[rev-vdW-DF2//r2SCAN+rVV10] Si(100)-(2×1), with one F on each dimer atom, etch step (*Si)2SnF2 + HF(g) → (*Si)SnF3 + *SiH (HF breaking the Sn-Si back bond; once the site has reacted with 1 F2; Sn in place of the reacting Si atom), 1.18 nm² cell (remark: not checked against measurements): adsorption energy before reaction (negative if bound) = -0.38 eV, reaction energy (from the separated reactants to the product) = -0.11 eV
[ωB97M-V//ωB97X-D3(BJ)] the gas-phase dissociation ZrCl2(NEtMe) → ZrCl2 + NEtMe (remark: not checked against measurements): bond dissociation energy at 0 K = 4.07 eV
[ωB97M-V//ωB97X-D3(BJ)] gas-phase dissociation Ti(MeCp)I3⁺ (rearranged) → Ti(MeCp)I2⁺ + I (remark: not checked against measurements): dissociation energy at 0 K = 1.24 eV
[r2SCAN] β-Si3N4, Al_Si-V_N complex, energetically preferred configuration in each charge state (remark: not checked against measurements): transition level above valence band (+2/0) = 0.31 eV, pressure coefficient of the transition level's height above the valence band (+2/0) = -30 meV/GPa, pressure coefficient of the transition level's depth below the conduction band (+2/0) = 44 meV/GPa
[r2SCAN + T-matrix and Boltzmann transport] alpha-Ge, H_Ge, defect charge -3, off-center H resembling an interstitial next to a vacancy, scattering by free carriers excluded, 1e20 defects per cm³ (remark: this method missed its lab check on dopants that give free carriers; rough, as its electronic state depends on the k-points; rough, as an atom is too loosely held to be harmonic; sensitive to a small gap between the defect's levels): mean phonon-defect scattering rate from the mass change alone (0.5 THz) = 0.010 ns⁻¹, mean phonon-defect scattering rate from the mass change alone (1 THz) = 0.16 ns⁻¹, mean phonon-defect scattering rate from the mass change alone (1.5 THz) = 0.89 ns⁻¹, mean phonon-defect scattering rate from the mass change alone (2 THz) = 4.9 ns⁻¹, mean phonon-defect scattering rate from the mass change alone (3 THz) = 33 ns⁻¹, mean phonon-defect scattering rate from the mass change alone (4 THz) = 54 ns⁻¹
[rev-vdW-DF2] P substituting for one Ni atom at a depth of 1.4 Å in Al-terminated NiAl(100) (remark: this method missed its lab check on pure metals; metastable, as the impurity lies over 1 eV lower away from the site): segregation energy (from the like site 4.3 Å deep, negative if this site is favored) = -0.51 eV
[r2SCAN+rVV10] bare W(110) slab, MoF6 adsorbed on a full inhibitor layer of pyridine (bound by pyridine → C5H4N* + ½ H2; 4.7 per nm²), 1.48 nm² surface unit cell (remark: the adsorbed precursor is ionized, so this holds only at about one per cell): shortest distance from the molecule's F to an inhibitor's H = 2.13 Å, height of the precursor's Mo above the undisturbed layer's top heavy atom = 2.3 Å, net Bader charge of the adsorbed molecule = -0.98 e
[RPBE ΔSCF on r2SCAN+rVV10 geometries] gaseous diethyltellurium (TeEt2), Te atom (bonded to 2 C), isolated molecule (remark: its lab check passed, but lacked some of these elements; its calibration, in a metal, may not carry over): core-level Te 3d5/2 binding energy (from the vacuum level, calibrated to one measured line) = 579.14 eV
[r2SCAN+rVV10//rev-vdW-DF2] CHNH2 on the (10-11) surface of ruthenium (remark: the same calculation in rev-vdW-DF2 missed its lab check): formation energy (against CH4(g), NH3(g) and H2(g)) = 0.26 eV
[transition-state theory with Eckart tunneling on PW6B95-D3(BJ)//ωB97X-D3(BJ)] gas-phase reaction Ru(tmm)(CO)2 + Si(NH2)(OSiH3)3 → RuH(NHSi(OSiH3)3)(tmm)(CO)2, second reactant: a molecular model of an amino group on oxide; surface modeled: silicon oxynitride; tmm: trimethylenemethane (remark: not checked against measurements; in ωB97M-V at 300 °C it's limited by the product's own Gibbs energy, so only an upper bound; the pair has a much lower bound form, so the molecule may stay on the site instead; a species has a lower, rearranged form; needs a change of spin, so may be far slower; a species is a high-lying triplet, not what would really form): log10 of the rate constant in cm³ molecule⁻¹ s⁻¹ (100 °C, singlet path, high-pressure limit) = -37.3, log10 of the rate constant in cm³ molecule⁻¹ s⁻¹ (200 °C, singlet path, high-pressure limit) = -32.8, log10 of the rate constant in cm³ molecule⁻¹ s⁻¹ (300 °C, singlet path, high-pressure limit) = -29.7, log10 of the rate constant in cm³ molecule⁻¹ s⁻¹ (400 °C, singlet path, high-pressure limit) = -27.6
[r2SCAN] amorphous InGaZnO4 of low density (5.53 g/cm³), Ga atom (bonded to 4 O; 2.90 Å from the defect) at interstitial H (charge -1; as a hydroxyl; nearest metals Zn at 2.4 Å, In at 2.5 Å, In at 2.5 Å, In at 2.6 Å and Ga at 2.9 Å) (remark: not checked against measurements; a learned potential made the glass; it may ionize in a larger cell; metals trap two of the electrons, and in HSE06 such forms are almost never as stable as charge +1; without the cell's charged background, about 0.2 eV higher per unit of positive charge; with the core hole its sign may differ): initial-state Ga 1s binding-energy shift (relative to its element's mean in the defect-free film) = 0.08 eV, initial-state Ga 1s binding-energy shift (relative to the same atom without the defect) = -0.14 eV
[transition-state theory on HSE06-D3(BJ)//r2SCAN+rVV10] a-SiO2 with a surface OH coverage of 4.1 per nm², reaction [C6H4N3]* + Hf(NMe2)4 → NMe2* + [C6H4N3]Hf(NMe2)3 (Hf(NMe2)4 = tetrakis(dimethylamido)hafnium) at a full inhibitor layer of benzotriazole (bound by benzotriazole + OH* → C6H4N3* + H2O; 2.1 per nm²), less one molecule per cell,, 1.45 nm² surface unit cell, gas-phase pressure of 10 Pa (remark: not checked against measurements; an unconfirmed saddle; one patch of a glass that a learned potential made; the reference layer relaxed to a lower form; the slab has a lower form; with estimated vibrations): Arrhenius activation energy of the reaction from the adsorbed state (250 °C) = 0.26 eV, log10 of the rate constant of the reaction from the adsorbed state in s⁻¹ (250 °C) = 10.5, log10 of the reverse rate constant in s⁻¹ (250 °C) = 1.0, log10 of the reaction probability per collision (250 °C) = -2.7
[one-shot HSE06 on r2SCAN+rVV10 orbitals and geometries] Pca2_1 Hf0.5Zr0.5O2 (111) slab in vacuum (4 cation layers), P ∥ c, alt. Hf/Zr planes, 1×2 cell, 1 O²⁻ per 91 Å² relocated from (−) face to (+) face (remark: this method missed its lab check; the k-mesh can miss a band edge): ionisation energy (from the bulk band edge, polarization's positive face) = 8.07 eV, ionisation energy (from the bulk band edge, polarization's negative face) = 7.89 eV
[HSE06] Na_W in free-standing monolayer 2H-WSe2 (remark: a lower bound, as the guest's own compounds aren't counted; not checked against measurements): formation energy when neutral (W-rich, with Na from bcc Na) = 4.58 eV, formation energy when neutral (Se-rich, with Na from bcc Na) = 2.63 eV
[CCSD(T)//ωB97X-D3(BJ)] the gas-phase dissociative ionization e⁻ + AlMe(tBu) → AlMe + tBu⁺ + 2 e⁻ (remark: not checked against measurements): thermochemical threshold energy at 0 K = 8.13 eV
[ωB97M-V//r2SCAN+rVV10] anatase TiO2(101) covered with 10.3 F per nm², reaction Ti(acac)* + F* + Sn(acac)2(g) → Ti(acac)2* + SnF(acac)(g) at a top Ti atom (originally bonded to 4 O and 2 F), surface unit cell of 1.16 nm² (remark: not checked against measurements; crowded by its periodic images): reaction energy of the ligand's uptake = 0.07 eV
[transition-state theory on rev-vdW-DF2//r2SCAN+rVV10] bare Mo(110) slab, reaction MoCl5 → MoCl5* (between the inhibitors) at a full inhibitor layer of 1-octanethiol (bound by OctSH → C8H17S* + ½ H2; 5.9 per nm²), less one molecule per cell,, 1.54 nm² surface unit cell, gas-phase pressure of 10 Pa (remark: not checked against measurements; each molecule is taken to wait as the bound ion; from a constrained structure, not a true saddle; its electronic state is in doubt; the inhibitors move aside, over an unknown barrier; the reference layer relaxed to a lower form; the top may be a constrained point on the way into the layer; with estimated vibrations): log10 of the reverse rate constant in s⁻¹ (400 °C) = -17.1
[transition-state theory on optB88-vdW//r2SCAN+rVV10] a-Al2O3 with a surface OH coverage of 7.2 per nm², tricarbonyl(cycloheptatriene)molybdenum adsorbed on a full inhibitor layer of acetic acid (bound by AcOH + OH* → C2H3O2* + H2O; 5.4 per nm²), less one molecule per cell,, 1.11 nm² surface unit cell (remark: not checked against measurements; one patch of a glass that a learned potential made; the reference layer relaxed to a lower form; the slab has a lower form; with estimated vibrations): Arrhenius activation energy of molecular desorption (250 °C) = 0.95 eV, log10 of the rate constant of molecular desorption in s⁻¹ (150 °C) = 6.6, log10 of the rate constant of molecular desorption in s⁻¹ (250 °C) = 8.8, log10 of the rate constant of molecular desorption in s⁻¹ (350 °C) = 10.2
[r2SCAN+rVV10] N dangling bond (backed by two Si) near the interface of Si4O5N2 on Si(001), 3.7 Å into the amorphous Si4O5N2 from interface 2, total charge 0, reaction: N-H + H′2 → N-H′ + HH′ (remark: one path at one site in one model; not checked against measurements): forward barrier = 3.25 eV, reverse barrier = 3.12 eV, reaction energy (final less initial state) = 0.13 eV
[B2GP-PLYP-D3(BJ)//ωB97X-D3(BJ)] gas-phase ion-pair formation e⁻ + isoprene → CH2CHCCH2⁺ + CH3⁻ + e⁻, parent molecule: 2-methyl-1,3-butadiene (remark: not checked against measurements): thermochemical threshold energy at 0 K = 11.26 eV
[DD-PBE0] oxygen vacancy in amorphous indium–gallium–zinc oxide (In:Ga:Zn atomic ratio 4:1:1) (remark: a learned potential made the glass; not checked against measurements): standard deviation over samples of the long-range migration barrier from the deepest site (charge +2) = 0.25 eV
[DD-PBE0 on r2SCAN+rVV10 geometries] perovskite-structured GdScO3, (001) film, +1% epitaxial strain, P21/m structure (remark: not checked against measurements; 4f levels left out): calculated band gap = 6.64 eV
[r2SCAN+rVV10] wurtzite GaN:Si with 6.25% cation-site substitution and 2.08% of cation sites vacant for charge compensation, σ = 0, single SQS configuration, Ga44Si3N48 (remark: not checked against measurements): electromechanical coupling kt² = 1.8 %
[r2SCAN] regular O site near the interface between amorphous InGaZnO4 and amorphous HfO2 on top of it, 1.8 Å into the amorphous HfO2 from interface 1, total charge +1, reaction: O-H → H on another O, sought towards the channel's middle (remark: one path at one site in one model; not checked against measurements): forward barrier = 0.28 eV, reverse barrier = 0.53 eV, reaction energy (final less initial state) = -0.25 eV
[RPBE] tungstenite (WS2) (P63/mmc, hexagonal), H_i, 2H polytype, at the measured lattice, charge +1, D3h symmetry, local vibrational mode: the 3rd highest of 3, mostly of atoms other than the defect's H, in a phonon gap (remark: its lab check passed, but had no case like this): harmonic wavenumber = 199 cm-1
[HSE06] monoclinic HfO2 (P21/c), interstitial H next to interstitial N, in its lowest form at each charge (remark: not checked against measurements): lowest principal value of the elastic dipole (positive if it expands the crystal) (charge 0) = 0.3 eV, middle principal value of the elastic dipole (positive if it expands the crystal) (charge 0) = 4.6 eV, highest principal value of the elastic dipole (positive if it expands the crystal) (charge 0) = 11.1 eV
[PBEsol] CuAl (C2/m, monoclinic), substitutional F (F_Al) in the off-centre configuration, Al site, Wyckoff position 2d, β = 125° (remark: not checked against measurements): formation energy relative to that of F's most stable site (extreme Cu-rich limit, where a native defect costs no energy) = 0.82 eV, formation energy relative to that of F's most stable site (extreme Al-rich limit, where a native defect costs no energy) = 1.75 eV, formation energy relative to that of F's most stable site (chemical potentials midway between their two extremes) = 1.28 eV
[r2SCAN on HSE06 geometries] 4H-SiC (P63mc), B on Si's site, 4H polytype, charge 0, spin 1/2, on the hexagonal site of Si, about Cs symmetry, nucleus: C with 4 Si at 1.89 Å, 2.96 Å from the atom with the most spin, mean of 2 alike (remark: in a test radical the isotropic part was over 25% off the all-electron value): isotropic ¹³C hyperfine coupling a = 15.6 MHz, axial ¹³C hyperfine coupling b (A∥ = a + 2b) = 5.75 MHz
[r2SCAN+rVV10] GaN(10-10), with one NH2 on each top Ga and one H on each top N, reaction N-GaMe2* + H → N-GaMe* + CH4 (ligand's removal by a hydrogen atom; following N-H* + GaMe3 → N-GaMe2* + CH4; the grafted Ga is bonded to one N and one NH2 of the surface), 0.99 nm² cell (remark: the saddle covers only part of the step; the saddle may be that of another motion): zero-point correction to the activation barrier (from the adsorbed state) = -0.02 eV, zero-point correction to the transition-state energy (relative to the separated reactants) = 0.13 eV
[PBEsol on HSE06 geometries] HfO2/nitrided SiO2 on Si(001), Si dangling bond (backed by two Si and one O) (charge +1; 0.9 Å into the Si from the Si/SiO2 interface at the channel's lower face; nearest its centre are Si at 0.0 Å, O at 1.6 Å and Si at 2.3 Å) in a stack (remark: atoms' shifts narrowly missed their lab check; one small model of the interface): initial-state Si 2p binding-energy shift caused by the defect (one atom 0.0 Å from the defect's centre) = 1.41 eV, initial-state O 1s binding-energy shift caused by the defect (one atom 1.6 Å from the defect's centre) = 1.00 eV, initial-state Si 2p binding-energy shift caused by the defect (mean over 2 atoms 2.3 Å from the defect's centre) = 0.66 eV, initial-state Si 2p binding-energy shift caused by the defect (one atom 3.0 Å from the defect's centre) = 0.54 eV, initial-state Si 2p binding-energy shift caused by the defect (mean over 2 atoms 3.3 Å from the defect's centre) = 0.48 eV, initial-state Si 2p binding-energy shift caused by the defect (mean over 2 atoms 3.8 Å from the defect's centre) = 0.33 eV
[optB88-vdW//rev-vdW-DF2] the reaction RuH2* + H* → RuH* + H2* on Ru/Si-terminated CsCl-type RuSi(110) (remark: this method puts whole depositions too far uphill): reaction energy (each species adsorbed separately) = 0.51 eV
[HSE06 ΔSCF on r2SCAN geometries] bixbyite In2O3, O_i, charge 0, atom: O with 1 O at 1.50 Å and 3 In at 2.13 to 2.23 Å, bonded to the defect's own O (remark: such values missed their lab check): core-level O 1s binding-energy shift (relative to the perfect crystal) = 2.19 eV